Simulation summary

Within DFT (PBEsol), KRbPdH2 in Cmcm is found to have a hole conductivity effective mass (directional harmonic mean) of 1.468 m₀, a Hill-averaged shear modulus GH of 9.24 GPa, an E_Hill of 23.56 GPa, a highest zone-center phonon frequency of the computed cell of 1696 cm^-1, an alloy formation enthalpy from the I4/mmm parent compounds Rb₂PdH₂ and K₂PdH₂ of 3.975 meV atom⁻¹ and a Voigt-Reuss-Hill Poisson ratio ν_VRH of 0.275.
Cd2As3P in C2 was studied in GLLB-SC (remark: doubtful), where its hole conductivity effective mass (directional harmonic mean) equals 0.834 m₀.
NaAg₃Cl₃Br in P4/mmm was studied in WC, where its hole conductivity effective mass (directional harmonic mean) equals 0.566 m₀.
MgIn₂GeN₄ in I-4 was studied in DFT (r2SCAN), where its hole conductivity effective mass (directional harmonic mean) equals 0.401 m₀.
Cd₂Mg₂HgZnS₆ in Cm was studied in r2SCAN+D4, where its hole conductivity effective mass (directional harmonic mean) equals 0.596 m₀ and its alloy formation enthalpy from the Cm parent compounds Cd₂Hg₃ZnS₆ and Cd₂Mg₃ZnS₆ equals -2.017 meV atom⁻¹.
Within DFT (PBEsol), SrMgBr₂ in R-3m is found to have a hole conductivity effective mass (directional harmonic mean) of 0.405 m₀, an elastic stiffness coefficient c11 of 15.45 GPa, an elastic stiffness coefficient c12 of 3.34 GPa, an elastic stiffness coefficient c13 of 1.14 GPa and an elastic stiffness coefficient c33 of 7.83 GPa.
CaLuLiS3 in C2/m was studied in DFT (r2SCAN), where its hole conductivity effective mass (directional harmonic mean) equals 0.631 m₀.
Within DFT (PBEsol), BaCa₃SbTe₂Cl in Immm is found to have a hole conductivity effective mass (directional harmonic mean) of 0.276 m₀, a Hill-averaged shear modulus GH of 19.86 GPa, an E_Hill of 49.54 GPa, a highest zone-center phonon frequency of the computed cell of 182.0 cm^-1, a Voigt-Reuss-Hill Poisson ratio ν_VRH of 0.247 and a longitudinal acoustic velocity (polycrystalline average) of 3.748 km/s.